DFT results

With r2SCAN+rVV10, we obtain for Fe3Ti2Si (space group Immm) a calculated band gap of 0.38 eV.

Calculations on K4SiSeS3 (space group P-43n) with HSE06 yield a calculated band gap of 4.10 eV.

Calculations on GaBa2GeN (space group P21/m) with r2SCAN+rVV10 yield a calculated band gap of 0.10 eV.

With HSE06, we obtain for CoGa3B4O12 (space group R-3) a calculated band gap of 4.42 eV.

With r2SCAN+rVV10, we obtain for Zn3AsTe2 (space group P63mc) a calculated band gap of 0.00 eV.

With HSE06, we obtain for RhPb15S32 (space group C2) a calculated band gap of 0.00 eV.

With HSE06, we obtain for La2Si3O9 (space group P63/m) a calculated band gap of 6.11 eV.

Calculations on Al8O7Cl8 (space group P-1) with HSE06 yield a calculated band gap of 3.27 eV.